Calculated properties

trigonal NaLiSiF6 (space group P-31c, no. 163)
functional: DFT (PBE)
volume: 12.0 Å³ per atom

orthorhombic BaGdTh2As4 (space group Imma, no. 74)
functional: r2SCAN+rVV10
calculated density: 7.67 g/cm³
E_compound − E_competing phases: 60 meV/atom
crystal binding energy relative to isolated atoms: 5.51 eV per atom
electronic DOS g(EF): 0.26 per eV per atom

USi (space group Pnma)
functional: r2SCAN meta-GGA
calculated density: 10.03 g/cm³
crystal binding energy relative to isolated atoms: 5.43 eV per atom
electronic DOS g(EF): 1.42 per eV per atom
observed: density = 10.4 g/cm³ (ζ, orthorhombic)

orthorhombic GaRh3Se5 (space group Pmn21, no. 31)
functional: r2SCAN+rVV10
shear modulus G: 64 GPa
Young's modulus: 163 GPa

monoclinic MnCoB8 (space group P2/m, no. 10)
functional: r2SCAN meta-GGA
total magnetic moment per atom: 0.18 μB/atom

4H-strontium manganese trioxide
functional: HSE06 hybrid DFT
total magnetic moment per atom: 0.00 μB/atom

tetragonal ScTaIr2 (space group P42/mmc, no. 131)
functional: DFT (PBE)
total magnetic moment per atom: 0.00 μB/atom

monoclinic NiPdO(PO4) (space group C2/c, no. 15)
functional: r2SCAN+U
maximum local magnetic moment: 1.71 μB
Js: 0.00 T
energy change from FM to the most stable non-FM ordering: -9.9 meV per magnetic atom